Simulation summary

Compound & Space group & Method & Remark & Top optical phonon [cm-1] \\
\hline
RhNiSi$_4$ & R$\bar{3}$m & PBEsol & without LO-TO splitting & 380 \\
La$_2$Fe$_3$ & P$\bar{3}$m1 & PBEsol & without LO-TO splitting & 278 \\
Fe3Pd5 & P4/mmm & EAM (force field) & without LO-TO splitting & 242 \\
Ni2InTe & Pbcm & PBEsol & without LO-TO splitting & 265 \\
Sc$_3$Zr$_2$Co$_2$ & C2/m & PBEsol & without LO-TO splitting & 250 \\
Zr5Ru4Ni & P4/mmm & PBEsol & without LO-TO splitting & 266 \\
RbKAuAs & Ama2 & PBEsol & without LO-TO splitting & 212 \\
Ta$_2$Nb$_2$CN & P3m1 & PET-MAD-S 1.6 (machine-learned potential) & without LO-TO splitting & 596 \\
ZrNi$_5$B$_2$ & Immm & PET-OMat-S (machine-learned potential) & without LO-TO splitting & 534 \\
Cu$_8$GaAl$_2$ & P$\bar{1}$ & PBEsol & doubtful: it relaxed to a cell whose proportions differ from the given one's by over 8%; without LO-TO splitting & 326 \\
RhNiCuGa & F$\bar{4}$3m & PBEsol & without LO-TO splitting & 244 \\
NiZrGeAs & P4/nmm & MACE-MPA-0 (machine-learned potential) & without LO-TO splitting & 247 \\
SrMgCu$_2$Ga$_2$ & P$\bar{3}$m1 & PET-MAD-S 1.6 (machine-learned potential) & without LO-TO splitting & 267 \\
HfMoN2 & Pnma & PET-OMat-S (machine-learned potential) & without LO-TO splitting & 683 \\
Ir$_6$NiGa$_5$ & Immm & r2SCAN & doubtful; without LO-TO splitting & 242 \\
Y$_6$RuRh$_5$ & Cmmm & PBEsol & without LO-TO splitting & 226 \\
LiAgMoO$_4$ & I$\bar{4}$ & PET-MAD-S 1.6 (machine-learned potential) & without LO-TO splitting & 876 \\
Nb$_2$MoGe$_6$ & C222 & PBEsol & without LO-TO splitting & 268 \\
Ti$_3$NbFe$_2$ & P4/mmm & PBEsol & without LO-TO splitting & 347 \\
Fe$_2$Sn$_{13}$ & P$\bar{1}$ & PBEsol & without LO-TO splitting & 287 \\
YTiF$_6$ & Fm$\bar{3}$m & SevenNet-0 (machine-learned potential) & without LO-TO splitting & 567 \\
CoAuSn$_4$ & R$\bar{3}$m & PBEsol & without LO-TO splitting & 187 \\
Li$_4$SrAs$_2$ & R$\bar{3}$m & PBEsol & without LO-TO splitting & 427 \\
MnFe$_3$Ni & R3m & PET-OMat-S (machine-learned potential) & without LO-TO splitting & 276 \\
TlCrVI$_6$ & P312 & PBEsol & without LO-TO splitting & 221 \\
CaLaAuZn & F$\bar{4}$3m & PET-OMAD-S (machine-learned potential) & without LO-TO splitting & 170 \\
TiAuCuIn & F$\bar{4}$3m & PBEsol & without LO-TO splitting & 178 \\
Ir$_2$NiO$_6$ & P4$_2$/mnm & PET-OMat-S (machine-learned potential) & without LO-TO splitting & 709 \\
HfTi3C2As2 & P3m1 & PET-MAD-S 1.6 (machine-learned potential) & without LO-TO splitting & 559 \\
MnSnSe$_4$ & C2/m & rVV10 & without LO-TO splitting & 246 \\
Sc$_3$TiIr$_4$ & P4/mmm & PET-MAD-S 1.6 (machine-learned potential) & without LO-TO splitting & 346 \\
Ba5Sr4Mg & P4/mmm & PBEsol & without LO-TO splitting & 162 \\